Calculated properties

| formula | system | method | remark | binding energy (positive if bound) relative to 2 separate atoms of interstitial H 6.2 Å into the orthorhombic Hf0.5Zr0.5O2 (Fermi level at the VBM of orthorhombic Hf0.5Zr0.5O2) [eV] | binding energy (positive if bound) relative to 2 separate atoms of interstitial H 6.2 Å into the orthorhombic Hf0.5Zr0.5O2 (Fermi level at mid-gap of orthorhombic Hf0.5Zr0.5O2) [eV] |
|---|---|---|---|---|---|
| O vacancy decorated with 2 H atoms in the interfacial region of orthorhombic Hf₀.₅Zr₀.₅O₂(100) on amorphous SiO₂ | depth into orthorhombic Hf₀.₅Zr₀.₅O₂ from interface 1: 1.8 Å | DFT (r2SCAN) | one site in one model; the defect moves or rebonds away from this site; the passivant doesn't stay bonded at the defect; not checked against measurements | 0.26 | 0.26 |